| formula | system | theory | remark | shortest Ru-Ru bond distance [Å] | length of the longest ruthenium–ruthenium bond [Å] | shortest Ru–O bond length to the adsorbate [Å] | Ru-O bond length to adsorbate (max) [Å] |
|---|---|---|---|---|---|---|---|
| clean Ru(0001) | surface Ru atom (bonded to 9 Ru, and to 2 O of the adsorbate; 0.1 Å above the adsorbate-free surface's top heavy atom; one of 2 alike) beside reacted O3 (split into 3 × O (on Ru)), adsorbed at an areal density of 0.99/nm² | r²SCAN+rVV10 | other products may be lower | 2.62 | 2.85 | 2.01 | 2.03 |